First-principles data

HSE06 on r2SCAN geometries predicts that a Ga atom (bonded to 4 O; 3.37 Å from the defect) at interstitial H (charge -1; as a hydroxyl; nearest metals Ga at 2.6 Å, Ga at 2.6 Å, Ga at 2.7 Å, Ga at 2.8 Å and Ga at 2.8 Å) in a-InGaO (In:Ga = 1:5) (remark: such values missed their lab check; a learned potential made the glass; metals trap two of the electrons, and in HSE06 such forms are almost never as stable as charge +1; includes a lasting rearrangement of the glass) has a nuclear quadrupole coupling constant C_Q of ⁷¹Ga of -9.0 MHz.
HSE06 on r2SCAN geometries gives a Ga atom (neighbours O at 1.83, 1.86, 1.87 and 1.93 Å; nearest metal Zn at 2.96 Å; 3.72 Å from the defect) at an O vacancy (charge +2; the missing O was bonded to 1 In and 2 Ga; nearest metals Ga at 1.9 Å, Ga at 2.0 Å, In at 2.6 Å, In at 3.0 Å and Zn at 3.5 Å) in low-density non-crystalline InGaZnO<sub>4</sub> (mass density 5.24 g/cm³) (remark: such values missed their lab check; a learned potential made the glass) a nuclear quadrupole coupling constant C_Q of ⁷¹Ga of 19.8 MHz and a quadrupolar asymmetry of 0.84.